Within RPBE on r²SCAN geometries, an extra V atom in amorphous Ni60Nb40 (relaxed from the largest voids, mean over sites) (remark: the same calculation in r2SCAN missed its lab check; a learned potential made the glass; single hops understate the barrier to diffusion) is found to have an energy barrier of the most facile single hop of 1.16 eV. Within DFT (r2SCAN), an extra K atom in amorphous WSi2 (relaxed from the largest voids, mean over sites) (remark: this method missed its lab check; a learned potential made the glass; other atoms move most in some hops; some hops end in hardly any well; some hops don't start from their lowest state; single hops understate the barrier to diffusion) is found to have an energy barrier of the most facile single hop of 1.02 eV and a saddle-point solution energy of the lowest-barrier hop vs. bulk K of 3.92 eV. an extra Bi atom in amorphous Pd80Si20 (relaxed from the largest voids, mean over sites) was studied in RPBE on r²SCAN geometries (remark: the same calculation in r2SCAN missed its lab check; a learned potential made the glass; single hops understate the barrier to diffusion), where its energy barrier of the most facile single hop equals 0.81 eV. Within PBEsol on r²SCAN geometries, Mg interstitial in a-Ni$_{50}$Zr$_{50}$ (relaxation started from the biggest holes in the network, averaged over sites) (remark: the same calculation in r2SCAN missed its lab check; a learned potential made the glass; single hops understate the barrier to diffusion) is found to have an energy barrier of the most facile single hop of 1.10 eV. Within PBEsol on r²SCAN geometries, Zn interstitial in a-Ta$_{40}$W$_{35}$Si$_{25}$ (relaxation started from the biggest holes in the network, averaged over sites) (remark: the same calculation in r2SCAN missed its lab check; a learned potential made the glass; other atoms move most in some hops; some hops don't start from their lowest state; the glass settled further at some sites; single hops understate the barrier to diffusion) is found to have an energy barrier of the most facile single hop of 1.23 eV and a saddle-point solution energy of the lowest-barrier hop vs. bulk Zn of 1.93 eV. Within DFT (r2SCAN), Be interstitial in a-Ru$_{37}$Ta$_{37}$N$_{26}$ (relaxation started from the biggest holes in the network, averaged over sites) (remark: this method missed its lab check; a learned potential made the glass; single hops understate the barrier to diffusion) is found to have an energy barrier of the most facile single hop of 1.17 eV and a saddle-point solution energy of the lowest-barrier hop vs. bulk Be of 0.91 eV. Within RPBE on r²SCAN geometries, Ga interstitial in a-W$_{64}$B$_{20}$N$_{16}$ (relaxation started from the biggest holes in the network, averaged over sites) (remark: the same calculation in r2SCAN missed its lab check; a learned potential made the glass; the glass settled further at some sites; other atoms move most in some hops; single hops understate the barrier to diffusion) is found to have an energy barrier of the most facile single hop of 2.23 eV and a saddle-point solution energy of the lowest-barrier hop vs. bulk Ga of 2.95 eV. K interstitial in a-Ta$_{50}$C$_{25}$N$_{25}$ (relaxation started from the biggest holes in the network, averaged over sites) was studied in PBEsol on r²SCAN geometries (remark: the same calculation in r2SCAN missed its lab check; a learned potential made the glass; other atoms move most in some hops; single hops understate the barrier to diffusion), where its energy barrier of the most facile single hop equals 2.40 eV and its saddle-point solution energy of the lowest-barrier hop vs. bulk K equals 5.49 eV. Ge interstitial in a-TaC (relaxation started from the biggest holes in the network, averaged over sites) was studied in RPBE on r²SCAN geometries (remark: the same calculation in r2SCAN missed its lab check; a learned potential made the glass; the glass settled further at some sites; some hops don't start from their lowest state; single hops understate the barrier to diffusion), where its energy barrier of the most facile single hop equals 1.39 eV. Re interstitial in a-MoN (relaxation started from the biggest holes in the network, averaged over sites) was studied in RPBE on r²SCAN geometries (remark: the same calculation in r2SCAN missed its lab check; a learned potential made the glass; the glass settled further at some sites; single hops understate the barrier to diffusion), where its energy barrier of the most facile single hop equals 1.18 eV and its saddle-point solution energy of the lowest-barrier hop vs. bulk Re equals 2.41 eV. an extra Pd atom in amorphous Ta75Si25 (relaxed from the largest voids, mean over sites) was studied in PBEsol on r²SCAN geometries (remark: the same calculation in r2SCAN missed its lab check; a learned potential made the glass; single hops understate the barrier to diffusion), where its energy barrier of the most facile single hop equals 0.81 eV and its saddle-point solution energy of the lowest-barrier hop vs. bulk Pd equals 1.26 eV. Within PBEsol on r²SCAN geometries, Bi interstitial in a-Ta$_{50}$N$_{32}$O$_{18}$ (relaxation started from the biggest holes in the network, averaged over sites) (remark: the same calculation in r2SCAN missed its lab check; a learned potential made the glass; single hops understate the barrier to diffusion) is found to have an energy barrier of the most facile single hop of 2.28 eV and a saddle-point solution energy of the lowest-barrier hop vs. bulk Bi of 3.90 eV. Ti interstitial in a-Ru$_{50}$Zr$_{50}$ (relaxation started from the biggest holes in the network, averaged over sites) was studied in RPBE on r²SCAN geometries (remark: the same calculation in r2SCAN missed its lab check; a learned potential made the glass; some hops end in hardly any well; single hops understate the barrier to diffusion), where its energy barrier of the most facile single hop equals 1.11 eV. Sn interstitial in a-Ni$_{50}$Zr$_{50}$ (relaxation started from the biggest holes in the network, averaged over sites) was studied in PBEsol on r²SCAN geometries (remark: the same calculation in r2SCAN missed its lab check; a learned potential made the glass; some hops end in hardly any well; single hops understate the barrier to diffusion), where its energy barrier of the most facile single hop equals 1.06 eV. Si interstitial in a-Ni$_{55}$W$_{45}$ (relaxation started from the biggest holes in the network, averaged over sites) was studied in PBEsol on r²SCAN geometries (remark: the same calculation in r2SCAN missed its lab check; a learned potential made the glass; single hops understate the barrier to diffusion), where its energy barrier of the most facile single hop equals 1.55 eV. Be interstitial in a-Ni$_{50}$Zr$_{50}$ (relaxation started from the biggest holes in the network, averaged over sites) was studied in DFT (r2SCAN) (remark: this method missed its lab check; a learned potential made the glass; other atoms move most in some hops; single hops understate the barrier to diffusion), where its energy barrier of the most facile single hop equals 0.63 eV. Within DFT (r2SCAN), Zn interstitial in a-W$_{36}$Si$_{14}$N$_{50}$ (relaxation started from the biggest holes in the network, averaged over sites) (remark: this method missed its lab check; a learned potential made the glass; some hops end in hardly any well; single hops understate the barrier to diffusion) is found to have an energy barrier of the most facile single hop of 1.21 eV and a saddle-point solution energy of the lowest-barrier hop vs. bulk Zn of 1.47 eV. an extra Be atom in amorphous Ta39Al14N47 (relaxed from the largest voids, mean over sites) was studied in PBEsol on r²SCAN geometries (remark: the same calculation in r2SCAN missed its lab check; a learned potential made the glass; single hops understate the barrier to diffusion), where its energy barrier of the most facile single hop equals 0.96 eV and its saddle-point solution energy of the lowest-barrier hop vs. bulk Be equals 1.20 eV. Zn interstitial in a-Ta$_{75}$Si$_{25}$ (relaxation started from the biggest holes in the network, averaged over sites) was studied in PBEsol on r²SCAN geometries (remark: the same calculation in r2SCAN missed its lab check; a learned potential made the glass; some hops don't start from their lowest state; single hops understate the barrier to diffusion), where its energy barrier of the most facile single hop equals 0.72 eV and its saddle-point solution energy of the lowest-barrier hop vs. bulk Zn equals 1.85 eV. Within DFT (r2SCAN), Y interstitial in a-Ni$_{55}$W$_{45}$ (relaxation started from the biggest holes in the network, averaged over sites) (remark: this method missed its lab check; a learned potential made the glass; other atoms move most in some hops; single hops understate the barrier to diffusion) is found to have an energy barrier of the most facile single hop of 2.31 eV. Within PBEsol on r²SCAN geometries, Pt interstitial in a-TiB$_2$ (relaxation started from the biggest holes in the network, averaged over sites) (remark: the same calculation in r2SCAN missed its lab check; a learned potential made the glass; the glass settled further at some sites; single hops understate the barrier to diffusion) is found to have an energy barrier of the most facile single hop of 2.13 eV. Within PBEsol on r²SCAN geometries, an extra Zn atom in amorphous Hf41Si11N48 (relaxed from the largest voids, mean over sites) (remark: the same calculation in r2SCAN missed its lab check; a learned potential made the glass; some hops don't start from their lowest state; other atoms move most in some hops; single hops understate the barrier to diffusion) is found to have an energy barrier of the most facile single hop of 0.99 eV and a saddle-point solution energy of the lowest-barrier hop vs. bulk Zn of 1.57 eV. Within RPBE on r²SCAN geometries, Pt interstitial in a-Ta$_{39}$Al$_{14}$N$_{47}$ (relaxation started from the biggest holes in the network, averaged over sites) (remark: the same calculation in r2SCAN missed its lab check; a learned potential made the glass; other atoms move most in some hops; single hops understate the barrier to diffusion) is found to have an energy barrier of the most facile single hop of 2.10 eV. Pd interstitial in a-TiB$_2$ (relaxation started from the biggest holes in the network, averaged over sites) was studied in RPBE on r²SCAN geometries (remark: the same calculation in r2SCAN missed its lab check; a learned potential made the glass; the glass settled further at some sites; single hops understate the barrier to diffusion), where its energy barrier of the most facile single hop equals 1.60 eV.